Relaxed structures from a DFT study of these cases:
- an O vacancy with 2 La in place of 2 Hf beside it near the interface of amorphous HfO2 on amorphous SiO2
- an O vacancy near the interface of amorphous HfO2 on amorphous SiO2

They can include metastable forms and reference structures, such as a clean host or a free molecule. Learned potentials proposed many of the starting structures, and made any amorphous part.

A periodic cell (Hf38La2O149Si35, charge -1, net moment 1 μB), relaxed in HSE06:
224
Lattice="11 0 0 0 11 0 0 0 24.3671" pbc="T T T"
O 7.007 3.662 0.045
Si 7.99 2.371 0.181
Hf 8.058 7.321 0.199
Hf 3.368 10.802 0.178
O 1.249 3.262 0.534
O 0.865 8.782 0.631
O 7.04 1.254 0.917
Hf 4.354 7.634 0.863
O 9.306 2.802 1.056
O 1.707 0.33 1.197
Hf 10.605 4.595 1.162
O 6.271 8.012 1.209
O 9.039 8.684 1.427
Hf 10.884 10.504 1.441
O 8.748 5.793 1.506
Hf 7.286 10.076 1.485
O 4.046 0.931 1.814
O 3.534 9.337 1.818
O 9.01 0.129 2.005
Hf 2.291 2.136 2.055
O 0.67 5.865 2.267
O 3.47 6.725 2.414
O 4.184 3.415 2.474
Hf 5.679 1.977 2.661
O 0.144 1.332 2.805
O 5.894 10.814 2.916
O 7.407 3.021 2.97
O 0.228 9.187 3.014
Hf 9.25 1.876 3.12
O 9.859 4.096 3.224
Hf 1.65 7.649 3.169
Hf 7.948 4.967 3.292
O 7.555 9.132 3.312
O 1.503 3.433 3.384
Hf 9.374 8.343 3.432
Hf 3.807 10.479 3.47
O 6.037 5.524 3.63
Hf 4.064 5.126 3.65
O 2.54 0.983 3.824
Hf 0.425 5.003 4.304
O 2.857 8.742 4.342
O 8.201 0.602 4.395
O 8.433 6.711 4.356
O 10.975 7.148 4.385
O 2.233 5.997 4.536
O 5.306 1.684 4.56
Hf 6.743 10.075 4.887
Hf 1.188 1.961 5
O 10.038 2.276 5.158
O 3.839 3.881 5.216
O 4.763 10.145 5.187
O 7.746 4.463 5.421
O 9.288 9.148 5.358
O 6.223 8.139 5.466
O 4.536 6.235 5.57
O 0.333 0.154 5.659
O 1.263 3.894 5.801
Hf 6.607 6.204 5.768
O 10.228 5.334 5.997
Hf 9.255 0.372 6.097
Hf 4.168 8.312 6.063
Hf 9.842 7.301 6.194
Hf 4.434 2.236 6.283
O 2.483 1.626 6.488
Hf 9.214 3.596 6.63
Hf 2.757 5.134 6.556
O 7.368 10.638 6.751
O 2.858 9.544 7.039
O 8.107 6.842 7.103
O 8.38 1.854 7.152
O 0.42 8.127 7.169
Hf 1.007 10.124 7.201
O 3.156 6.969 7.438
O 5.966 2.903 7.479
O 4.797 0.659 7.608
O 3.586 3.763 7.801
O 5.072 8.763 7.864
O 10.104 10.701 7.898
O 10.87 3.111 8.002
O 5.901 5.815 8.035
O 1.267 5.472 8.091
Hf 6.746 1.032 8.231
O 8.742 4.37 8.409
O 1.89 0.018 8.756
Hf 1.612 7.393 8.762
La 1.96 2.259 8.904
Hf 3.849 10.303 8.854
Hf 7.799 6.076 9.012
Hf 5.183 4.016 9.137
Hf 10.717 4.643 9.258
O 9.791 6.544 9.321
Hf 4.886 7.378 9.271
O 3.132 8.418 9.582
O 8.38 1.099 9.712
O 0.323 8.983 9.671
O 5.999 10.52 9.666
O 6.911 7.691 9.786
Hf 10.041 10.835 9.846
O 6.078 2.279 9.878
O 3.882 5.764 9.951
O 6.876 4.667 10.235
O 1.139 3.792 10.524
O 1.127 6.411 10.544
O 0.193 1.203 10.573
O 3.785 3.451 10.623
Hf 7.876 2.868 10.774
O 8.995 9.35 10.806
O 9.65 3.822 10.885
Hf 10.403 7.709 10.947
Hf 6.953 9.387 10.979
O 3.623 10.443 11.153
Hf 2.587 5.04 11.325
O 5.045 8.279 11.264
La 4.553 1.528 11.657
O 8.9 6.705 11.936
Hf 0.016 2.621 12.005
Si 4 9.21 12.101
O 7.141 10.948 12.247
O 9.064 1.766 12.3
O 2.245 1.979 12.322
O 6.745 2.473 12.498
O 0.284 7.909 12.667
Si 7.707 1.239 13.006
O 3.405 5.778 13.009
O 7.164 8.276 12.967
O 2.854 8.546 13.039
O 0.77 4.281 13.108
Si 8.301 7.134 13.339
O 5.036 9.795 13.292
Si 1.788 1.389 13.757
O 0.229 1.698 13.811
O 2.07 10.814 13.864
Si 6.016 8.753 14.063
O 7.6 5.943 14.177
Si 10.953 7.649 14.203
Si 4.243 6.063 14.346
O 5.232 7.375 14.32
O 9.347 7.878 14.344
O 9.479 4.191 14.431
Si 2.254 9.315 14.352
Si 0.08 4.6 14.53
O 7.685 0.983 14.592
O 5.027 4.662 14.631
O 0.277 6.184 14.775
O 2.759 2.086 14.852
O 0.895 8.708 14.98
Si 8.256 4.894 15.226
O 6.899 9.492 15.205
O 3.321 9.295 15.572
Si 7.65 10.857 15.741
O 7.131 3.898 15.843
O 3.462 6.344 15.763
O 0.56 3.878 15.896
Si 5.516 3.943 15.998
O 4.896 2.462 16.207
Si 3.354 1.989 16.339
O 9.154 10.775 16.355
O 8.912 5.702 16.456
O 3.154 0.518 16.933
O 0.272 1.373 16.852
O 6.731 0.316 16.98
Si 3.334 9.94 17.046
Si 0.842 2.891 17.128
Si 4.234 6.254 17.194
O 2.45 2.903 17.318
O 4.925 4.781 17.264
O 5.519 7.233 17.346
Si 9.998 0.585 17.49
O 4.757 9.722 17.711
O 2.312 9.181 18.034
Si 8.93 5.743 18.056
Si 6.144 10.363 18.131
O 9.128 1.737 18.254
O 3.206 6.666 18.364
O 7.063 9.063 18.43
O 0.17 3.36 18.528
O 10.271 6.472 18.551
O 7.716 6.576 18.621
Si 6.485 7.557 18.604
O 8.732 4.27 18.662
O 10.424 10.546 18.652
Si 9.671 3.041 19.062
Si 2.594 7.987 19.1
O 5.963 0.235 19.454
O 1.229 7.586 19.778
Si 10.697 7.196 19.925
O 5.788 7.287 20.026
Si 9.893 10.167 20.14
O 9.878 8.559 20.244
O 3.562 8.507 20.301
O 8.4 10.719 20.39
Si 7.002 0.467 20.654
O 9.624 2.854 20.674
O 7.178 2.051 20.791
O 10.511 6.149 21.144
Si 4.657 7.625 21.117
O 10.854 10.879 21.226
Si 8.312 2.832 21.63
O 3.904 6.297 21.643
O 7.763 4.302 21.979
O 6.322 10.898 21.983
O 5.403 8.457 22.303
O 0.987 1.874 22.579
O 5.181 4.256 22.633
Si 0.416 0.342 22.666
O 2.58 4.132 22.729
Si 10.667 6.58 22.704
O 1.01 7.538 22.683
Si 3.853 5.17 22.829
O 1.714 10.295 22.947
O 8.523 2.037 23.034
Si 6.173 9.696 23.02
Si 6.666 4.626 23.141
O 9.406 7.426 23.161
Si 1.994 2.805 23.472
O 6.786 6.142 23.581
Si 1.592 8.718 23.586
O 10.787 5.327 23.719
O 3.197 8.656 23.82
O 7.544 9.319 23.777
O 10.455 0.062 23.897
O 3.163 1.81 23.984
O 3.911 5.965 24.219
O 5.32 10.265 24.282

A periodic cell (Hf38La2O149Si35, charge -2), relaxed in HSE06:
224
Lattice="11 0 0 0 11 0 0 0 24.3671" pbc="T T T"
O 7.027 3.593 0.065
Si 8.016 2.304 0.2
Hf 8.013 7.284 0.231
Hf 3.345 10.794 0.178
O 1.247 3.272 0.532
O 0.89 8.778 0.705
Hf 4.319 7.604 0.827
O 7.049 1.197 0.922
O 9.329 2.718 1.08
O 1.677 0.397 1.212
Hf 10.548 4.56 1.157
O 6.225 8.016 1.2
O 8.707 5.724 1.486
O 8.974 8.614 1.48
Hf 7.277 10.053 1.528
Hf 10.893 10.522 1.53
O 4.063 0.916 1.79
O 3.567 9.346 1.76
Hf 2.378 2.189 2.035
O 8.987 0.081 2.055
O 0.621 5.812 2.253
O 3.41 6.713 2.366
O 4.161 3.398 2.46
Hf 5.675 1.95 2.677
O 5.874 10.816 2.935
O 0.059 1.151 3.021
O 7.387 2.988 2.98
O 0.192 9.159 3.05
Hf 9.206 1.829 3.222
O 9.814 4.042 3.228
Hf 1.578 7.596 3.153
Hf 7.917 4.947 3.329
O 1.43 3.358 3.35
O 7.513 9.147 3.383
Hf 3.775 10.447 3.448
Hf 9.324 8.354 3.495
Hf 4.04 5.153 3.634
O 6.005 5.519 3.58
O 2.532 0.967 3.771
Hf 0.383 4.911 4.304
O 8.398 6.7 4.32
O 2.826 8.714 4.276
O 10.93 7.085 4.367
O 8.198 0.562 4.481
O 2.168 5.948 4.495
O 5.34 1.698 4.582
Hf 1.138 1.839 4.994
Hf 6.684 10.1 4.96
O 9.992 2.272 5.241
O 3.867 3.915 5.202
O 4.691 10.149 5.183
O 7.668 4.469 5.445
O 9.325 9.117 5.436
O 4.449 6.308 5.451
O 6.177 8.169 5.511
O 1.258 3.802 5.784
Hf 6.527 6.228 5.776
O 0.326 0.158 6.001
O 10.188 5.253 5.976
Hf 4.075 8.337 6.064
Hf 9.236 0.334 6.227
Hf 9.885 7.239 6.194
Hf 4.446 2.268 6.292
O 2.555 1.621 6.38
Hf 2.714 5.128 6.515
Hf 9.124 3.598 6.72
O 7.336 10.621 6.814
O 8.122 6.805 7.038
O 8.279 1.856 7.141
O 2.724 9.491 7.066
O 0.455 7.944 7.178
O 3.186 6.915 7.445
O 4.803 0.597 7.517
O 5.874 2.905 7.614
Hf 0.85 9.96 7.576
O 3.511 3.796 7.768
O 5.859 5.947 7.849
O 5.009 8.759 7.869
O 10.704 3.215 8.033
O 1.223 5.394 8.071
O 9.954 10.738 8.142
Hf 6.66 1.093 8.27
La 1.78 2.243 8.621
O 8.571 4.278 8.621
O 1.986 0.028 8.816
Hf 1.681 7.249 8.827
Hf 3.871 10.297 8.817
Hf 7.686 6.115 8.9
Hf 4.811 7.309 9.225
Hf 4.834 3.889 9.332
O 9.693 6.528 9.299
Hf 10.715 4.696 9.379
O 0.44 8.847 9.514
O 3.14 8.424 9.593
O 6.024 10.535 9.617
O 8.297 1.433 9.684
O 6.845 7.702 9.738
O 3.595 5.776 9.88
O 6.048 2.333 10.033
Hf 9.733 0.186 10.089
O 6.619 4.87 10.211
O 0.3 1.27 10.376
O 1.258 3.755 10.484
Hf 7.785 3.265 10.598
O 0.951 6.333 10.558
O 8.948 9.375 10.732
Hf 10.358 7.777 10.852
Hf 6.885 9.356 10.944
O 9.732 3.764 11.009
O 3.718 10.503 11.122
O 4.009 3.794 11.31
O 5.008 8.26 11.277
Hf 2.51 5.074 11.54
La 4.552 1.612 11.726
Hf 0.152 2.547 11.924
O 8.915 6.702 11.898
O 7.095 0.008 12.11
O 9.476 1.097 12.135
Si 4.016 9.268 12.091
O 2.177 1.801 12.386
O 7.335 2.584 12.451
O 0.237 8.01 12.596
Si 7.995 1.141 12.811
O 7.161 8.254 12.939
O 0.912 4.307 13.01
O 2.801 8.748 13.019
O 3.308 6.009 13.161
Si 8.311 7.117 13.298
O 5.079 9.805 13.288
Si 1.691 1.397 13.872
O 0.233 2.039 13.936
O 1.574 10.812 14.036
O 7.633 5.909 14.135
Si 10.943 7.606 14.115
Si 6.063 8.775 14.064
O 9.344 7.864 14.312
O 7.936 0.891 14.421
O 9.514 4.129 14.369
Si 0.124 4.51 14.431
Si 4.231 6.157 14.444
O 5.266 7.433 14.43
Si 2.132 9.366 14.368
O 0.23 6.113 14.602
O 4.992 4.723 14.669
O 2.822 1.936 14.899
O 0.921 8.526 15.007
Si 8.305 4.853 15.166
O 7.005 9.501 15.165
O 3.249 9.482 15.531
Si 7.811 10.86 15.638
O 7.15 3.886 15.784
O 0.615 3.943 15.877
O 3.491 6.408 15.887
Si 5.543 3.968 15.993
O 4.921 2.487 16.219
O 9.287 10.765 16.333
Si 3.392 1.991 16.4
O 8.96 5.645 16.417
O 0.342 1.426 16.843
O 6.891 0.364 16.87
Si 3.394 9.992 17.043
O 3.191 0.577 17.13
Si 0.879 2.958 17.113
O 2.488 2.982 17.301
O 5.012 4.791 17.297
Si 4.285 6.247 17.289
O 5.532 7.262 17.446
Si 10.082 0.61 17.474
O 4.899 9.769 17.486
Si 8.982 5.745 18.015
Si 6.252 10.412 17.998
O 2.475 9.144 18.058
O 9.179 1.754 18.216
O 7.132 9.106 18.391
O 0.187 3.403 18.515
O 10.333 6.461 18.524
O 3.259 6.593 18.484
O 7.794 6.624 18.571
Si 6.566 7.605 18.632
O 8.748 4.29 18.661
O 10.531 10.602 18.659
Si 9.689 3.056 19.048
Si 2.666 7.959 19.149
O 6.022 0.291 19.316
O 1.261 7.624 19.788
Si 10.728 7.206 19.902
O 5.924 7.349 20.087
Si 9.934 10.184 20.114
O 9.898 8.573 20.181
O 3.637 8.472 20.348
O 8.441 10.75 20.294
Si 7.017 0.436 20.57
O 9.607 2.839 20.657
O 7.161 2.01 20.823
O 10.508 6.173 21.127
Si 4.734 7.579 21.152
O 10.833 10.857 21.272
Si 8.31 2.796 21.639
O 3.989 6.216 21.599
O 6.331 10.732 21.825
O 7.752 4.261 21.999
O 5.415 8.358 22.405
O 0.949 1.854 22.609
Si 0.376 0.324 22.721
O 2.565 4.102 22.687
O 5.175 4.172 22.675
Si 10.608 6.567 22.706
O 0.932 7.552 22.726
Si 3.859 5.114 22.809
O 8.545 1.998 23.038
Si 6.174 9.672 23.006
O 1.68 10.284 22.99
Si 6.659 4.561 23.178
O 9.325 7.388 23.151
Si 1.972 2.798 23.473
O 6.745 6.075 23.63
Si 1.558 8.706 23.628
O 10.736 5.3 23.701
O 3.166 8.623 23.798
O 7.524 9.328 23.812
O 10.429 0.028 23.956
O 3.154 1.823 23.989
O 3.873 5.931 24.183
O 5.272 10.341 24.164

A periodic cell (Hf38La2O149Si35, charge -2), relaxed in HSE06:
224
Lattice="11 0 0 0 11 0 0 0 24.3671" pbc="T T T"
O 7.002 3.67 0.033
Si 7.981 2.374 0.177
Hf 8.059 7.319 0.202
Hf 3.369 10.811 0.169
O 1.263 3.251 0.527
O 0.85 8.789 0.604
O 7.03 1.257 0.902
Hf 4.348 7.636 0.868
O 9.3 2.806 1.043
O 1.701 0.332 1.168
Hf 10.595 4.595 1.165
O 6.269 8.006 1.197
O 9.043 8.686 1.414
Hf 10.877 10.504 1.428
O 8.746 5.79 1.496
Hf 7.287 10.087 1.482
O 4.03 0.937 1.807
O 3.535 9.338 1.81
O 9.007 0.139 1.987
Hf 2.264 2.126 2.075
O 0.659 5.862 2.264
O 3.471 6.723 2.414
O 4.168 3.41 2.476
Hf 5.666 1.978 2.675
O 0.143 1.338 2.765
O 5.899 10.823 2.899
O 7.405 3.01 2.97
O 0.23 9.181 2.992
Hf 9.251 1.88 3.121
O 9.854 4.094 3.214
Hf 1.658 7.646 3.179
Hf 7.936 4.968 3.312
O 7.566 9.134 3.297
O 1.488 3.43 3.393
Hf 9.381 8.33 3.423
Hf 3.808 10.478 3.466
O 6.028 5.511 3.62
Hf 4.058 5.114 3.669
O 2.526 0.976 3.833
Hf 0.414 5.008 4.308
O 8.454 6.704 4.338
O 2.842 8.756 4.332
O 8.21 0.598 4.384
O 10.989 7.155 4.392
O 2.23 5.993 4.526
O 5.266 1.678 4.559
Hf 6.765 10.05 4.893
Hf 1.193 1.973 5.023
O 10.044 2.289 5.144
O 4.789 10.106 5.142
O 3.816 3.861 5.22
O 9.297 9.138 5.336
O 7.744 4.47 5.418
O 6.244 8.11 5.438
O 0.328 0.16 5.609
O 4.538 6.214 5.58
O 1.253 3.906 5.806
Hf 6.607 6.189 5.814
O 10.22 5.346 5.993
Hf 9.265 0.368 6.093
Hf 4.185 8.307 6.068
Hf 9.855 7.317 6.205
Hf 4.415 2.21 6.317
O 2.458 1.601 6.527
Hf 9.233 3.594 6.646
Hf 2.747 5.137 6.571
O 7.428 10.598 6.744
O 2.9 9.593 7.003
O 8.371 1.853 7.131
O 8.123 6.849 7.113
O 0.428 8.158 7.175
Hf 1.05 10.155 7.152
O 4.918 0.539 7.444
O 3.117 6.995 7.397
O 5.945 2.889 7.472
O 3.568 3.777 7.809
O 5.119 8.717 7.821
O 10.132 10.695 7.872
O 10.847 3.131 7.973
O 5.917 5.804 8.022
O 1.257 5.495 8.098
Hf 6.754 1.026 8.215
O 8.728 4.365 8.416
O 1.837 0.006 8.755
Hf 1.623 7.423 8.774
Hf 3.852 10.4 8.841
La 1.993 2.244 8.999
Hf 7.791 6.067 9.032
Hf 5.175 3.987 9.138
Hf 10.727 4.642 9.254
O 9.788 6.531 9.34
Hf 4.894 7.412 9.27
O 3.155 8.461 9.541
O 8.414 1.064 9.71
O 0.327 8.969 9.701
O 5.985 10.529 9.671
O 6.159 2.288 9.846
O 6.922 7.701 9.796
Hf 10.085 10.82 9.826
O 3.861 5.802 9.915
O 6.87 4.675 10.249
O 0.19 1.22 10.581
O 1.148 3.829 10.557
O 1.141 6.441 10.552
O 3.819 3.509 10.68
Hf 7.901 2.867 10.765
O 9.009 9.351 10.804
O 9.669 3.832 10.889
Hf 10.408 7.694 10.959
Hf 6.969 9.405 10.971
O 3.578 10.421 11.164
Hf 2.616 5.072 11.318
O 5.048 8.285 11.275
La 4.552 1.491 11.565
O 8.895 6.695 11.948
Hf 0.021 2.63 12.023
Si 3.993 9.209 12.106
O 9.075 1.771 12.312
O 2.221 1.974 12.321
O 7.152 10.945 12.263
O 6.761 2.487 12.475
O 0.282 7.877 12.692
Si 7.703 1.254 13.001
O 3.405 5.805 13.024
O 7.163 8.28 12.965
O 2.853 8.537 13.056
O 0.744 4.283 13.154
Si 8.292 7.133 13.342
O 5.027 9.8 13.299
Si 1.781 1.385 13.757
O 0.224 1.698 13.832
O 2.052 10.809 13.878
Si 6.017 8.765 14.056
O 7.585 5.943 14.179
Si 10.941 7.638 14.226
O 5.241 7.387 14.339
Si 4.245 6.082 14.356
O 9.334 7.874 14.356
Si 2.241 9.31 14.357
O 9.461 4.193 14.494
O 7.674 1.007 14.594
Si 0.062 4.599 14.571
O 5.021 4.678 14.65
O 0.255 6.183 14.831
O 2.738 2.079 14.87
O 0.884 8.704 14.994
Si 8.231 4.914 15.249
O 6.901 9.504 15.2
O 3.305 9.292 15.581
Si 7.645 10.872 15.729
O 3.469 6.364 15.78
O 0.551 3.881 15.939
O 7.116 3.912 15.873
Si 5.501 3.947 16.009
O 4.893 2.461 16.207
Si 3.355 1.983 16.342
O 9.151 10.784 16.343
O 8.851 5.756 16.477
O 0.281 1.361 16.866
O 6.732 0.31 16.984
O 3.185 0.515 16.953
Si 3.34 9.936 17.049
Si 0.85 2.878 17.149
Si 4.245 6.256 17.205
O 2.457 2.89 17.336
O 4.896 4.767 17.282
O 5.561 7.196 17.354
Si 9.996 0.578 17.485
O 4.769 9.684 17.698
Si 8.925 5.75 18.074
O 2.314 9.2 18.052
Si 6.149 10.343 18.122
O 9.129 1.729 18.254
O 3.229 6.693 18.377
O 7.078 9.051 18.426
O 10.28 6.468 18.55
O 0.184 3.333 18.557
O 8.748 4.261 18.642
Si 6.5 7.546 18.624
O 10.409 10.529 18.642
O 7.733 6.568 18.71
Si 9.675 3.03 19.065
Si 2.597 8.003 19.113
O 5.954 0.21 19.448
O 1.231 7.583 19.775
Si 10.7 7.191 19.928
O 5.769 7.304 20.031
Si 9.887 10.162 20.135
O 9.88 8.554 20.247
O 3.55 8.525 20.324
O 8.392 10.707 20.386
Si 6.992 0.454 20.647
O 9.611 2.848 20.674
O 7.167 2.04 20.775
O 10.513 6.143 21.142
Si 4.644 7.634 21.131
O 10.848 10.886 21.209
Si 8.295 2.825 21.624
O 3.891 6.3 21.64
O 7.746 4.297 21.959
O 6.312 10.89 21.976
O 5.399 8.455 22.313
O 0.976 1.877 22.568
O 5.174 4.264 22.623
Si 0.412 0.343 22.654
O 2.576 4.131 22.721
Si 10.669 6.576 22.705
O 1.011 7.535 22.67
Si 3.844 5.172 22.828
O 1.709 10.294 22.921
O 8.504 2.034 23.026
Si 6.173 9.695 23.024
Si 6.66 4.632 23.131
O 9.406 7.421 23.157
Si 1.999 2.796 23.462
O 6.789 6.149 23.559
Si 1.59 8.722 23.57
O 10.791 5.322 23.715
O 3.193 8.659 23.813
O 7.547 9.321 23.769
O 10.447 0.061 23.879
O 3.179 1.787 23.918
O 3.905 5.969 24.213
O 5.322 10.267 24.282

A periodic cell (Hf38La2O149Si35, charge +1, net moment 1 μB), relaxed in HSE06:
224
Lattice="11 0 0 0 11 0 0 0 24.3671" pbc="T T T"
O 6.957 3.654 0.05
Hf 8.006 7.342 0.139
Si 7.942 2.364 0.171
Hf 3.32 10.78 0.222
O 1.176 3.287 0.582
O 0.796 8.769 0.616
Hf 4.301 7.599 0.902
O 7.01 1.246 0.95
O 9.256 2.808 1.059
Hf 10.545 4.615 1.144
O 6.212 8.017 1.217
O 1.665 0.294 1.282
O 8.973 8.672 1.434
Hf 10.843 10.462 1.426
O 8.691 5.783 1.451
Hf 7.238 10.067 1.485
O 4.012 0.904 1.857
O 3.478 9.308 1.875
O 8.99 0.114 2.023
Hf 2.264 2.136 2.051
O 0.595 5.877 2.33
O 4.132 3.38 2.512
O 3.397 6.692 2.473
Hf 5.637 1.957 2.701
O 0.127 1.403 2.861
O 7.356 3.004 2.983
O 0.175 9.148 3.017
O 5.842 10.808 2.973
Hf 9.193 1.872 3.098
O 9.792 4.11 3.219
Hf 7.874 4.972 3.183
Hf 1.596 7.65 3.218
O 7.505 9.146 3.323
Hf 9.3 8.318 3.436
O 1.5 3.458 3.474
Hf 3.77 10.464 3.502
O 5.956 5.48 3.611
Hf 3.988 5.085 3.673
O 2.528 0.988 3.851
Hf 0.342 5.006 4.31
O 8.335 6.67 4.274
O 8.158 0.602 4.415
O 10.925 7.162 4.441
O 2.811 8.731 4.423
O 5.277 1.687 4.634
O 2.161 5.961 4.634
Hf 1.066 1.897 4.916
Hf 6.702 10.082 4.902
O 9.968 2.298 5.149
O 3.724 3.823 5.27
O 4.703 10.158 5.272
O 7.655 4.434 5.399
O 6.168 8.138 5.449
O 9.173 9.11 5.387
O 0.215 0.088 5.462
O 4.499 6.201 5.57
Hf 6.607 6.2 5.714
O 1.188 3.783 5.927
O 10.166 5.335 5.962
Hf 9.223 0.363 6.102
Hf 4.16 8.268 6.071
Hf 4.346 2.194 6.314
Hf 9.893 7.37 6.25
O 2.291 1.335 6.519
Hf 9.101 3.635 6.535
Hf 2.757 5.162 6.597
O 7.326 10.662 6.78
O 8.1 6.822 7.059
O 0.39 8.373 7.142
Hf 1.206 10.451 7.082
O 8.393 1.866 7.181
O 2.806 9.33 7.218
O 5.914 2.866 7.468
O 3.308 6.891 7.582
O 4.632 0.77 7.838
O 0.07 3.229 7.798
O 3.517 3.724 7.837
O 1.157 5.706 7.882
O 5.096 8.743 7.876
O 10.331 10.898 7.877
O 5.914 5.769 8.029
Hf 6.76 1.034 8.269
O 8.874 4.381 8.377
Hf 1.629 7.605 8.637
O 2.07 0.013 8.86
Hf 3.973 10.18 8.901
La 2.008 2.221 9.014
Hf 7.809 6.058 8.968
Hf 5.195 3.974 9.153
Hf 10.793 4.789 9.193
O 9.797 6.621 9.251
Hf 4.905 7.313 9.28
O 6.116 10.461 9.552
O 8.407 1.112 9.677
O 3.173 8.39 9.691
O 0.356 9.058 9.746
O 6.928 7.648 9.774
Hf 10.128 10.841 9.829
O 6.046 2.233 9.953
O 3.997 5.683 10.033
O 6.92 4.606 10.17
O 1.137 6.406 10.358
O 0.224 1.271 10.52
O 1.156 3.852 10.46
O 3.772 3.363 10.624
Hf 7.925 2.847 10.759
O 9.682 3.844 10.807
O 9.043 9.371 10.797
Hf 10.42 7.706 10.925
Hf 7.018 9.389 10.949
O 3.846 10.651 11.109
O 5.101 8.38 11.216
Hf 2.568 5.105 11.315
O 8.862 6.725 11.838
La 4.619 1.735 11.989
Hf 0.025 2.687 11.99
Si 4.077 9.338 12.047
O 7.128 0.011 12.174
O 9.115 1.752 12.253
O 2.219 2.02 12.286
O 6.835 2.522 12.558
O 0.386 7.616 12.605
O 7.178 8.302 12.937
O 2.858 8.682 12.88
Si 7.772 1.229 12.999
O 3.391 5.809 12.992
O 0.774 4.332 13.083
Si 8.306 7.132 13.27
O 5.07 9.84 13.302
Si 1.773 1.434 13.739
O 0.224 1.771 13.8
O 2.051 10.865 13.821
O 7.61 5.946 14.114
Si 6.034 8.758 14.054
Si 0.001 7.569 14.154
O 9.401 7.86 14.226
Si 4.248 6.07 14.333
O 5.233 7.383 14.272
Si 2.263 9.351 14.256
O 9.493 4.211 14.404
Si 0.096 4.592 14.544
O 7.76 0.921 14.567
O 5.015 4.648 14.582
O 2.841 2.111 14.759
O 0.9 8.72 14.83
O 0.305 6.162 14.86
Si 8.26 4.914 15.191
O 6.937 9.462 15.198
O 3.321 9.279 15.474
O 3.473 6.345 15.745
Si 7.711 10.814 15.744
O 7.136 3.905 15.784
O 0.569 3.818 15.875
Si 5.525 3.938 15.959
O 4.929 2.44 16.145
Si 3.383 1.976 16.283
O 9.214 10.728 16.347
O 8.88 5.737 16.424
O 3.145 0.492 16.816
O 0.309 1.332 16.853
O 6.802 0.29 16.98
Si 3.351 9.916 16.958
Si 0.865 2.854 17.128
O 4.919 4.757 17.222
Si 4.216 6.227 17.193
O 2.48 2.878 17.265
O 5.483 7.216 17.382
Si 10.033 0.55 17.497
O 4.789 9.735 17.595
Si 8.914 5.737 18.031
O 2.349 9.144 17.952
Si 6.16 10.339 18.107
O 9.157 1.709 18.242
O 3.162 6.613 18.348
O 7.046 9.026 18.447
O 0.202 3.323 18.53
O 10.242 6.488 18.529
O 8.764 4.244 18.595
O 7.679 6.517 18.627
Si 6.467 7.521 18.633
O 10.438 10.521 18.673
Si 9.687 3.022 19.045
Si 2.58 7.968 19.052
O 5.945 0.207 19.43
O 1.198 7.628 19.733
Si 10.677 7.205 19.903
O 5.784 7.254 20.065
Si 9.875 10.158 20.152
O 3.554 8.484 20.252
O 9.846 8.551 20.265
O 8.384 10.721 20.391
Si 6.976 0.458 20.634
O 9.596 2.856 20.662
O 7.147 2.044 20.772
O 10.513 6.148 21.123
Si 4.623 7.618 21.115
O 10.835 10.869 21.247
Si 8.28 2.824 21.612
O 3.855 6.31 21.678
O 7.728 4.29 21.98
O 6.289 10.904 21.973
O 5.336 8.475 22.311
O 0.963 1.88 22.612
O 5.134 4.25 22.636
Si 0.392 0.347 22.675
Si 10.651 6.588 22.677
O 0.992 7.551 22.665
O 2.538 4.135 22.772
Si 3.815 5.171 22.847
O 8.478 2.03 23.03
Si 6.111 9.714 23.012
O 1.7 10.309 22.984
Si 6.624 4.613 23.132
O 9.383 7.428 23.141
Si 1.935 2.828 23.519
O 6.742 6.133 23.575
Si 1.559 8.716 23.586
O 10.774 5.352 23.72
O 7.482 9.326 23.782
O 10.432 0.071 23.913
O 3.156 8.648 23.876
O 3.072 1.843 24.133
O 3.88 5.944 24.255
O 5.272 10.296 24.287
